Calculated properties

| compound | case | method | remark | result |
|---|---|---|---|---|
| HfO2 in the tetragonal P42/nmc phase with 6.25% magnesium and 6.25% tungsten substitution on the cation sublattice | 0 GPa, Hf28Mg2W2O64 quasirandom supercell, single configuration | r2SCAN+rVV10 | the tetragonal cell is distorted, and is tetragonal only on average | effective coordination number of O 3.1; d_mean(O), bond length 2.094 angstrom |
| tetragonal (P42/nmc) Hf0.5Zr0.5O2 doped with Mg on 3.12% of the cation sites, with compensating vacancies on 1.56% and uncompensated vacancies on 1.56% of the O sites | 0 GPa, Zr16Hf15MgO62 quasirandom supercell, single configuration | r2SCAN+rVV10 | the atoms moved further after the cell was relaxed, which leaves some stress | effective coordination number of O 3.3; d_mean(O), bond length 2.139 angstrom |
| antipolar Pbca-Hf0.5Zr0.5O2 with 3.12% of the host cations replaced by strontium and 1.56% of the oxygen sites left vacant to compensate | lattice-matched to the polar phase's (111) plane under -2% biaxial strain, own minimum-energy orientation, cation disorder from a single Zr16Hf15SrO63 SQS | r2SCAN+rVV10 | - | effective coordination number of O 3.4; d_mean(O), bond length 2.125 angstrom |
| La-doped rocksalt Zn0.67Mg0.33O with La on 12.5% of cation sites and charge-compensating cation vacancies on 6.25% | 0 GPa, Zn23Mg16La6O48 quasirandom supercell, single configuration | r2SCAN+rVV10 | - | effective coordination number of O 4.7; d_mean(O), bond length 2.114 angstrom |
| antipolar Pbca phase of HfO2 with Y and Mo substituted on 12.5% and 6.25% of the cation sites, respectively | 0 GPa, Hf26Y4Mo2O64 quasirandom supercell, single configuration | r2SCAN+rVV10 | - | effective coordination number of O 3.3; d_mean(O), bond length 2.121 angstrom |
| polar o-HfO2 co-doped on the cation sublattice with Ca (3.12%) and W (3.12%) | 0 GPa, Hf30CaWO64 quasirandom supercell, single configuration | r2SCAN+rVV10 | - | effective coordination number of O 3.3; d_mean(O), bond length 2.122 angstrom |
| Al,H-codoped t-Hf0.5Zr0.5O2 (P42/nmc) with 3.12% Al on the cation sublattice and 1.56% H on the anion sublattice | 0 GPa, Zr16Hf15AlO63H quasirandom supercell, single configuration | r2SCAN+rVV10 | - | effective coordination number of O 3.2; d_mean(O), bond length 2.127 angstrom; effective coordination number of H 2.7; d_mean(H), bond length 2.083 angstrom |